We ran DFT (PBEsol) on LaHg$_3$Al [I4mm] (+1% biaxial strain in the (001) plane) (remark: without LO-TO splitting) and found that its top zone-centre optical mode is 306 cm⁻¹.

We ran DFT (PBEsol) on Heusler TaCo$_2$Al (-1.5% uniaxial strain along [110]) (remark: without LO-TO splitting) and found that its top zone-centre optical mode is 337 cm⁻¹.